formula & space group & case & theory & remark & result \\
\hline
reaction MoCp2Cl2* + Al* → MoCp2Cl* + AlCl* on Mo(110) & - & - & harmonic transition-state theory on RPBE//rev-vdW-DF2 & further bonds break past the saddle & lg(k_f/s⁻¹) at 200 °C, site-normalised, unit coverages 10.0; lg(k_f/s⁻¹) at 300 °C, site-normalised, unit coverages 10.7; lg(k_f/s⁻¹) at 400 °C, site-normalised, unit coverages 11.1; 300 °C reverse rate constant per site at unit coverages, log10(k/s⁻¹) -12.8 \\
amorphous SiO₂ dried to 1.4 free OH per nm², with strained Si atoms exposed & - & reaction SiCl4 → SiCl3* + Cl* (opening one of the surface's Si-O bonds), 1.45 nm² periodic slab model & r²SCAN+rVV10 & one patch of a glass that a learned potential made; the slab has a lower form & d_TS(Si–O) of the bond formed in the reaction 2.21 Å; d_TS(Cl–Si) of the bond formed in the reaction 2.31 Å; d_TS(Si–Cl) of the bond cleaved in the reaction 2.15 Å; d_TS(O–Si) of the bond cleaved in the reaction 1.81 Å; lower bound on the magnitude of the imaginary vibrational frequency at the transition state 125 1/cm; ZPE contribution to the energy of the transition state measured from the separated reactants 0.00 eV \\
Si₂Cl₆ adsorbed at the (011) face of IrSi with Si termination (axis convention b < a < c) & - & - & r²SCAN+rVV10//rev-vdW-DF2 & the same calculation in rev-vdW-DF2 missed its lab check & adsorption energy E_ads (negative = bound) -0.66 eV; formation energy relative to HCl(g), SiH₄(g) and H₂(g) -5.58 eV \\
single Mn atom on freestanding graphene with a H-terminated four-atom hole (one C and its three neighbours), one H on each of 6 rim atoms & - & - & RPBE on r²SCAN+rVV10 geometries & not checked against measurements; assumes that the spin changes freely & barrier to cross the sheet from its landing position 0.64 eV \\
amorphous Al₂O₃ with 7.2 OH groups/nm² & - & Si atom (bonded to 2 H and 2 N) of intact adsorbed SiH2(NMe2)2, surface coverage 0.90 nm⁻² & PBEsol ΔSCF on r²SCAN+rVV10 geometries & not checked against measurements; one small patch, and a learned potential made the glass; the surface is metastable, as it has a lower form & core-level Si 2p3/2 binding-energy shift (relative to Si bonded to 2 H and 2 N in gaseous SiH2(NMe2)2) 0.35 eV \\
L12 Al₃Sc & Pm3̄m & Al-site Cr (Cr_Al) & PBEsol & not checked against measurements & ΔE_f at a hydrostatic volume change ΔV/V_0 = -1.5% -1 meV; ΔE_f at a hydrostatic volume change ΔV/V_0 = +1.5% 0 meV; ΔE_f at +2% biaxial strain in the (001) plane, lowest-energy defect orientation -13 meV; formation enthalpy change with uniaxial loading along [100] to -1% strain, for the preferred defect orientation -4 meV; formation enthalpy change with uniaxial loading along [100] to +1% strain, for the preferred defect orientation -6 meV \\
In-Ga-Zn oxide (amorphous, 2:2:1 metal atomic ratio) & - & O atom (bonded to 1 In and 2 Ga; 2.62 Å from the defect) at interstitial H (charge +1; as a hydroxyl; nearest metals Ga at 2.3 Å, Ga at 2.5 Å, Ga at 2.5 Å, In at 2.6 Å and Zn at 3.0 Å) & r²SCAN & such values missed their lab check; a learned potential made the glass; the sign means little, as η is near 1 & nuclear quadrupole coupling constant C_Q of ¹⁷O -4.64 MHz; electric field gradient asymmetry parameter 0.93 \\
rutile TiO2 with 1 La for Ti and 1 interstitial Li in 8 formula units & - & lowest arrangement found, stress-free, space group P1, the ideal rutile cell's axes a ≤ b, single domain at 0 K and fixed strain & PBEsol & the same calculation in r2SCAN+rVV10 missed its lab check; the rutile cell is partly reconstructed; the cell is polar, so this may be a frozen ferroelectric's response; undoped rutile TiO2 comes out much too soft & mean static dielectric constant ε_0 36.4; static κ along the a axis 27.4; static dielectric tensor component ε_bb 28.9; static dielectric constant along c 53.0 \\
self-trapped holes (a peroxide at charge +2) in amorphous In-Ga oxide (In:Ga = 1:1) & - & on atoms within a few Å of an O site at the top of the valence band, originally bonded to Ga at 1.85 Å, In at 2.06 Å, In at 2.16 Å, Fermi level at the conduction band minimum, against the perfect film & HSE06 & a learned potential made the glass; not checked against measurements, and a related check on crystals missed; one site in one model & energy of formation for charge state +2 3.32 eV \\
AlHCl2 adsorbed on Al/Ni-terminated NiAl(110) & - & - & optB88-vdW//rev-vdW-DF2 & the same calculation in rev-vdW-DF2 missed its lab check & adsorption energy E_ads (negative = bound) -1.85 eV; formation energy (reference species: Al(s), HCl(g), H₂(g)) -3.76 eV \\
gas-phase dissociative electron attachment e⁻ + SiBr(OMe)3 → Si(OMe)3⁻ + Br & - & - & PBE0-D3(BJ)//ωB97X-D3(BJ) & not checked against measurements & thermochemical threshold E_th(0 K) 3.04 eV \\
W & Pm3̄n & F hopping between interstitial positions, F₂ pressure of 1 bar, dilute limit assumed, compound phases excluded & r²SCAN+rVV10 + harmonic transition-state theory on rescaled r²SCAN geometries and vibrations & not checked against measurements & log10 P (permeability in atoms/m/s, T = 100 °C) -17.3; log10 P (permeability in atoms/m/s, T = 400 °C) -1.8; log10 P (permeability in atoms/m/s, T = 800 °C) 5.5 \\
CH₄ on CH₃-precovered Rh(111) (7.9 CH₃/nm²) & - & periodic surface cell of 1.01 square nanometres & RPBE//rev-vdW-DF2 & the same calculation in rev-vdW-DF2 missed its lab check on clean surfaces; the search may have missed a lower arrangement of the layer & adsorption energy E_ads (negative = bound) 0.05 eV; shift in adsorption energy vs. the clean surface (positive if weaker) -0.07 eV \\
third transition state in the aqueous cleavage of the Si-N bond of Si(NHSiH3)2F-NHSiH3 (a cluster model of silicon nitride) by water (helped by ethylenediamine) & - & 3 further explicit waters, etchant at 1 mol/L, associative path; at this point: H transfer & B3LYP-D4/C-PCM & - & Si–N distance to the leaving group 1.842 Å; imaginary frequency (absolute value) 894 1/cm \\
SiO on Co/Si-terminated CoSi(100) & - & - & optB88-vdW//rev-vdW-DF2 & the same calculation in rev-vdW-DF2 missed its lab check & adsorption energy E_ads (negative = bound) -2.41 eV; formation energy relative to H₂O(g), SiH₄(g) and H₂(g) -1.18 eV \\
reaction Ru(EtCp)(dmpd)* → Ru(dmpd)* + (EtCp)* on Ru(0001) precovered with 0.6 (EtCp) per nm² & - & 1.59 nm² cell, dmpd: 2,4-dimethylpentadienyl & rev-vdW-DF2 & this method missed its lab check on clean surfaces' barriers; any barrier to entering the layer is left out; DFT didn't follow the whole path; the saddle is mainly another motion than the bond's breaking & saddle-point energy with respect to the gaseous reactant -0.17 eV \\